DFT results

- MoY<sub>3</sub>O<sub>6</sub> (space group R-3, no. 148), neutral Y monovacancy, Y-rich chemical potentials: r2SCAN+U total magnetic moment change ΔM 1 μ_B
- Mg<sub>2</sub>GeS<sub>4</sub> (space group Pnma, no. 62), Ge on the S site, on the 8d position, fractional coordinates 0.17, 0.52, 0.25: HSE06 ε(0/-) − E<sub>v</sub> 2.50 eV, E<sub>c</sub> − ε(0/-) 1.00 eV, ε(-/2-) − E<sub>v</sub> 3.31 eV, E<sub>c</sub> − ε(-/2-) 0.18 eV
- BaLa2ZnO5 (space group I4/mcm), Li on Zn's site: r2SCAN with HSE06 band edges zero-phonon transition energy for electron capture by the q = 0 defect 3.99 eV, lattice relaxation energy for electron capture by the 0 charge state 1.22 eV, mean phonon energy of the q → q − 1 electron-capture transition with q = 0 54 meV, lower bound on the Huang–Rhys factor S for electron capture in charge state 0 22.5, classical barrier height E<sub>b</sub> for radiationless electron capture at defect charge 0 1.58 eV, PL band maximum ħω_max for radiative capture of a CBM electron in charge state 0 2.77 eV
- Bi<sub>0.375</sub>Lu<sub>0.625</sub>VO<sub>4</sub> (space group I4<sub>1</sub>/amd, no. 141), chemically disordered alloy: r²SCAN mixing energy per atom (ΔE<sub>mix</sub>) 7.1 meV/atom, symmetric Margules parameter W 0.183 eV per shared site, mass density 6.29 g/cm³, unit-cell volume increase over the Vegard value 0.0 %
- zinc-blende indium monophosphide, complex of a Sn dopant on an In site and H at an interstitial site: r²SCAN ε(2+/0) − E<sub>v</sub> 0.49 eV
- β-cuprous thiocyanate (space group P6<sub>3</sub>mc, no. 186), P dopant on a S site, reservoirs: phases into which the host would decompose: r2SCAN with HSE06 band edges energy of formation for net charge 0 with the electron chemical potential at the VBM 1.46 eV, energy of formation for net charge -1 with the electron chemical potential at the VBM 2.65 eV
- monticellite (calcium magnesium orthosilicate), (110)-oriented surface, SiO-terminated, with 2 O and O beneath, from the bulk band edges: HSE06 conduction band minimum below the vacuum level 1.18 eV
- C7H7LiO4 (space group P21/c), N on O's site, site 4e at 0.24 0.05 0.25: r2SCAN+rVV10 with HSE06 band edges ZPL position for hole capture by a center of charge -1 2.14 eV, Franck–Condon shift for hole capture at charge -1 0.96 eV, average vibrational quantum for hole capture by a center of charge -1 75 meV, Huang–Rhys factor S (lower bound, hole capture, q = -1) 12.9, classical barrier height E<sub>b</sub> for nonradiative h⁺ capture at q = -1 0.36 eV, photoluminescence peak energy for radiative recombination of a valence-band hole with the defect in charge state -1 1.17 eV